According to HSE06 on r²SCAN geometries, an O atom (bonded to 1 In, 1 Ga and 1 Zn; 3.58 Å from the defect) at an O vacancy (charge 0; the missing O was bonded to 2 In and 2 Ga; nearest metals Ga at 1.7 Å, In at 1.8 Å, In at 2.4 Å, Ga at 2.5 Å and In at 3.3 Å) in a-InGaZnO4 at a low density of 5.53 g/cm³ (remark: such values missed their lab check; a learned potential made the glass) has a C_Q (e²qQ/h) of ¹⁷O of 5.16 MHz.

At the LAK on r²SCAN geometries level, an O atom (bonded to 3 In and 1 Zn; 1.74 Å from the defect) at interstitial H (charge -1; as a hydroxyl; nearest metals In at 2.6 Å, In at 2.6 Å, Zn at 2.7 Å, In at 2.7 Å and In at 2.9 Å) in non-crystalline In-Zn oxide of metal composition In:Zn = 1:1 (remark: such values missed their lab check; a learned potential made the glass; it may ionize in a larger cell; metals trap two of the electrons, and in HSE06 such forms are almost never as stable as charge +1; the sign means little, as η is near 1) shows a C_Q (e²qQ/h) of ¹⁷O of 2.43 MHz.

At the r2SCAN level, an O atom (of a hydroxyl; neighbours Ga at 1.89 Å (which has 5 O), In at 2.18 Å (5 O); H at 0.976 Å; 0.98 Å from the defect) at interstitial H (charge -1; as a hydroxyl; nearest metals Zn at 2.3 Å, Ga at 2.4 Å, In at 2.6 Å, In at 2.6 Å and In at 2.9 Å) in amorphous InGaZnO_x (In/Ga/Zn molar ratio 10/1/1) (remark: such values missed their lab check; a learned potential made the glass; it may ionize in a larger cell; metals trap two of the electrons, and in HSE06 such forms are almost never as stable as charge +1; includes a lasting rearrangement of the glass; the sign means little, as η is near 1) shows a C_Q (e²qQ/h) of ¹⁷O of 5.88 MHz and an EFG asymmetry parameter η of 0.92.

According to HSE06 on r²SCAN geometries, an O atom (bonded to 2 In and 1 Ga at 1.85 to 2.25 Å) in non-crystalline In-Ga oxide of metal composition In:Ga = 3:1 (quenched structure 3, no defects) (remark: such values missed their lab check; a learned potential made the glass; the sign means little, as η is near 1) has a C_Q (e²qQ/h) of ¹⁷O of -3.41 MHz.

At the r2SCAN level, an O atom (bonded to 3 In and 1 Ga; 3.91 Å from the defect) at interstitial H (charge +1; as a hydroxyl; nearest metals In at 2.6 Å, In at 2.8 Å, In at 2.9 Å, In at 3.0 Å and Ga at 3.1 Å) in amorphous InGaZnO_x (In/Ga/Zn molar ratio 2/2/1) (remark: such values missed their lab check; a learned potential made the glass) shows a C_Q (e²qQ/h) of ¹⁷O of -1.85 MHz and an EFG asymmetry parameter η of 0.55.

At the HSE06 on r²SCAN geometries level, an O atom (bonded to 1 In and 3 Ga; 3.34 Å from the defect) at interstitial H (charge +1; as a hydroxyl; nearest metals Ga at 2.3 Å, Zn at 2.4 Å, Ga at 2.5 Å, Ga at 2.9 Å and In at 3.3 Å) in amorphous In-Ga-Zn oxide (In:Ga:Zn = 2:1:2) (remark: such values missed their lab check; a learned potential made the glass; includes a lasting rearrangement of the glass) shows a C_Q (e²qQ/h) of ¹⁷O of -2.32 MHz.

At the HSE06 on r²SCAN geometries level, an O atom (bonded to 2 In and 2 Zn; 3.79 Å from the defect) at an O vacancy holding one H (charge -1; as H on metal; the missing O was bonded to 2 In and 1 Ga; nearest metals Ga at 1.5 Å, In at 1.7 Å, In at 2.3 Å, Ga at 3.8 Å and In at 3.9 Å) in amorphous In-Ga-Zn oxide (In:Ga:Zn = 2:1:1) (remark: such values missed their lab check; a learned potential made the glass; metals trap two of the electrons, and in HSE06 such forms are almost never as stable as charge +1) shows a C_Q (e²qQ/h) of ¹⁷O of 4.51 MHz.

At the r2SCAN level, an O atom (bonded to 1 In, 1 Ga and 1 Zn; 2.76 Å from the defect) at an O vacancy holding two H (charge 0; as two H on metals; the missing O was bonded to 4 In; nearest metals In at 1.9 Å, In at 2.2 Å, In at 2.4 Å, In at 2.4 Å and Ga at 3.4 Å) in amorphous InGaZnO_x (In/Ga/Zn molar ratio 3/1/2) (remark: such values missed their lab check; a learned potential made the glass) shows a C_Q (e²qQ/h) of ¹⁷O of 4.11 MHz and an EFG asymmetry parameter η of 0.63.

According to HSE06 on r²SCAN geometries, an O atom (bonded to 4 In; 3.08 Å from the defect) at an O vacancy (charge +2; the missing O was bonded to 3 In; nearest metals In at 2.1 Å, In at 2.1 Å, In at 2.3 Å, In at 3.5 Å and In at 3.6 Å) in In2O3 in the amorphous phase (remark: such values missed their lab check; a learned potential made the glass; includes a lasting rearrangement of the glass) has a C_Q (e²qQ/h) of ¹⁷O of 2.65 MHz.

According to r2SCAN, an O atom (bonded to 1 In, 1 Ga and 2 Zn at 1.87 to 2.19 Å) in amorphous InGaZnO_x (In/Ga/Zn molar ratio 1/1/4) (quenched structure 4, no defects) (remark: such values missed their lab check; a learned potential made the glass) has a C_Q (e²qQ/h) of ¹⁷O of -1.81 MHz and an EFG asymmetry parameter η of 0.68.

According to r2SCAN, an O atom (bonded to 1 In and 2 Zn; 2.93 Å from the defect) at an O vacancy (charge +2; the missing O was bonded to 2 In and 2 Zn; nearest metals Zn at 2.1 Å, In at 2.1 Å, In at 2.5 Å, Zn at 2.7 Å and Zn at 3.3 Å) in amorphous InGaZnO_x (In/Ga/Zn molar ratio 1/1/2) (remark: such values missed their lab check; a learned potential made the glass) has a C_Q (e²qQ/h) of ¹⁷O of 4.84 MHz and an EFG asymmetry parameter η of 0.27.

At the HSE06 on r²SCAN geometries level, an O atom (bonded to 3 In; 3.18 Å from the defect) at an O vacancy holding two H (charge +2; as one H on metal and a hydroxyl; the missing O was bonded to 3 In and 1 Zn; nearest metals In at 2.0 Å, In at 2.5 Å, In at 2.6 Å, Zn at 2.6 Å and In at 3.6 Å) in amorphous InGaZnO_x (In/Ga/Zn molar ratio 5/1/3) (remark: such values missed their lab check; a learned potential made the glass) shows a C_Q (e²qQ/h) of ¹⁷O of 6.50 MHz.

According to LAK on r²SCAN geometries, an O atom (bonded to 3 Ga; 2.92 Å from the defect) at interstitial H (charge -1; as a hydroxyl; nearest metals Ga at 2.5 Å, Ga at 2.5 Å, Ga at 2.6 Å, Ga at 2.7 Å and Ga at 2.7 Å) in Ga2O3 in the amorphous phase (remark: such values missed their lab check; a learned potential made the glass; metals trap two of the electrons, and in HSE06 such forms are almost never as stable as charge +1; includes a lasting rearrangement of the glass) has a C_Q (e²qQ/h) of ¹⁷O of 5.17 MHz.

According to LAK on r²SCAN geometries, an O atom (bonded to 2 In and 2 Zn at 1.99 to 2.25 Å) in amorphous InGaZnO_x (In/Ga/Zn molar ratio 4/1/1) (quenched structure 1, no defects) (remark: such values missed their lab check; a learned potential made the glass; the sign means little, as η is near 1) has a C_Q (e²qQ/h) of ¹⁷O of -1.46 MHz.

According to r2SCAN, an O atom (bonded to 4 Zn at 1.93 to 2.13 Å) in amorphous Ga-Zn oxide (Ga:Zn = 1:2) (defect-free, quenched sample 1) (remark: such values missed their lab check; a learned potential made the glass) has a C_Q (e²qQ/h) of ¹⁷O of -2.19 MHz and an EFG asymmetry parameter η of 0.29.

According to r2SCAN, an O atom (bonded to 4 Zn; 2.27 Å from the defect) at interstitial H (charge -1; as a hydroxyl; nearest metals Ga at 2.3 Å, Zn at 2.4 Å, Zn at 2.5 Å, Zn at 2.6 Å and Zn at 2.6 Å) in amorphous InGaZnO_x (In/Ga/Zn molar ratio 1/3/6) (remark: such values missed their lab check; a learned potential made the glass; metals trap two of the electrons, and in HSE06 such forms are almost never as stable as charge +1; includes a lasting rearrangement of the glass) has a C_Q (e²qQ/h) of ¹⁷O of 1.78 MHz and an EFG asymmetry parameter η of 0.15.

According to LAK on r²SCAN geometries, an O atom (bonded to 1 In, 1 Ga and 2 Zn; 2.94 Å from the defect) at an O vacancy holding two H (charge +2; as one H on metal and a hydroxyl; the missing O was bonded to 2 In and 2 Ga; nearest metals Ga at 1.8 Å, Ga at 2.2 Å, In at 2.4 Å, In at 2.5 Å and Zn at 3.5 Å) in amorphous InGaZnO_x (In/Ga/Zn molar ratio 4/2/3) (remark: such values missed their lab check; a learned potential made the glass) has a C_Q (e²qQ/h) of ¹⁷O of 4.62 MHz.

At the r²SCAN with semicore states level, an O atom (bonded to 1 In and 2 Ga at 1.82 to 2.25 Å) in amorphous In-Ga-Zn oxide (In:Ga:Zn = 1:3:2) (defect-free, quenched sample 1) (remark: such values missed their lab check; a learned potential made the glass) shows a C_Q (e²qQ/h) of ¹⁷O of 4.87 MHz.

At the r2SCAN level, an O atom (bonded to 2 In and 2 Zn; 3.70 Å from the defect) at an O vacancy (charge +2; the missing O was bonded to 1 In and 3 Zn; nearest metals In at 2.3 Å, Zn at 2.4 Å, Zn at 2.5 Å, Zn at 2.7 Å and Zn at 3.3 Å) in amorphous In-Zn oxide (In:Zn = 1:2) (remark: such values missed their lab check; a learned potential made the glass) shows a C_Q (e²qQ/h) of ¹⁷O of 2.69 MHz and an EFG asymmetry parameter η of 0.55.

According to LAK on r²SCAN geometries, an O atom (bonded to 2 Ga and 1 Zn; 2.64 Å from the defect) at an O vacancy (charge +2; the missing O was bonded to 3 Ga; nearest metals Ga at 2.0 Å, Ga at 2.1 Å, Ga at 2.2 Å, Ga at 2.9 Å and Ga at 3.5 Å) in amorphous In-Ga-Zn oxide (In:Ga:Zn = 1:4:1) (remark: such values missed their lab check; a learned potential made the glass; includes a lasting rearrangement of the glass) has a C_Q (e²qQ/h) of ¹⁷O of 5.12 MHz.

At the r2SCAN level, an O atom (bonded to 3 Ga; 3.29 Å from the defect) at an O vacancy (charge +2; the missing O was bonded to 3 Ga; nearest metals Ga at 2.0 Å, Ga at 2.2 Å, Ga at 2.4 Å, Zn at 3.1 Å and Ga at 3.1 Å) in non-crystalline Ga-Zn oxide of metal composition Ga:Zn = 2:1 (remark: such values missed their lab check; a learned potential made the glass) shows a C_Q (e²qQ/h) of ¹⁷O of 6.22 MHz and an EFG asymmetry parameter η of 0.28.

According to r2SCAN, an O atom (bonded to 3 In and 1 Zn at 1.99 to 2.28 Å) in amorphous In-Zn oxide (In:Zn = 5:1) (defect-free, quenched sample 2) (remark: such values missed their lab check; a learned potential made the glass) has a C_Q (e²qQ/h) of ¹⁷O of -2.30 MHz and an EFG asymmetry parameter η of 0.35.

According to r2SCAN, an O atom (bonded to 3 In and 1 Ga; 3.42 Å from the defect) at an O vacancy holding one H (charge +1; as H on metal; the missing O was bonded to 2 In and 1 Ga; nearest metals Ga at 1.6 Å, In at 2.2 Å, In at 2.6 Å, In at 3.2 Å and In at 3.6 Å) in amorphous InGaZnO_x (In/Ga/Zn molar ratio 3/1/1) (remark: such values missed their lab check; a learned potential made the glass) has a C_Q (e²qQ/h) of ¹⁷O of -1.77 MHz and an EFG asymmetry parameter η of 0.36.

According to LAK on r²SCAN geometries, an O atom (bonded to 1 In, 1 Ga and 2 Zn at 1.83 to 2.25 Å) in amorphous In-Ga-Zn oxide (In:Ga:Zn = 5:1:6) (defect-free, quenched sample 2) (remark: such values missed their lab check; a learned potential made the glass) has a C_Q (e²qQ/h) of ¹⁷O of 4.24 MHz.